Calculated properties

ordered ScOCl₀.₅Br₀.₅, nanosheet by GGA-PBEsol (remark: doubtful) => CBM depth below vacuum 4.09 eV
ordered Cd₀.₅Hg₀.₅S, (100)-oriented slab, ≈10-Å-thick layer, film plane {110} in the underlying cubic frame, outermost S exchanged for Te by r2SCAN meta-GGA => CBM depth below vacuum 4.19 eV
PtTeCl₂, neutral tellurium-on-platinum antisite defect (TePt) in a sheet, 32-atom simulation cell by r2SCAN meta-GGA => CBM depth below vacuum 5.19 eV
RbNaO (P4/nmm), (100) surface, 10.1 Å film by r2SCAN meta-GGA => CBM depth below vacuum 1.12 eV
VCsCl₆(010) slab (C2/m), 10.3 Å thick layer by r2SCAN meta-GGA => CBM depth below vacuum 6.40 eV
ordered Cs₀.₈K₀.₂H, (11-20)-oriented slab, thickness t ≈ 9 Å (ordered-cell indices) by r2SCAN meta-GGA => CBM depth below vacuum 0.44 eV
Pt₃TeS₄Se, neutral tellurium-on-selenium antisite defect (TeSe) in a sheet, 36-atom simulation cell by HSE06 hybrid DFT (remark: doubtful) => CBM depth below vacuum 3.71 eV
ordered In₀.₅Al₀.₅Se(010) slab (C2/c), 12.1 Å thick layer by HSE06 hybrid DFT => CBM depth below vacuum 5.03 eV
HoNa₃Cl₆(010) slab (P2₁/c), 3.6 Å thick layer by HSE06 hybrid DFT => CBM depth below vacuum 3.67 eV
Y3Sc2InN6 (Cmmm), (010) surface, 14.2 Å film by r2SCAN+D3(BJ)-ATM => CBM depth below vacuum 2.76 eV
AgLaBaS₃(010) slab (P2₁/m), 6.4 Å thick layer by BLYP => CBM depth below vacuum 2.28 eV
LiCaAs, (001) film, about 8 Å thick, with Sr for the outermost Ca by PBEsol+D3 => CBM depth below vacuum 1.74 eV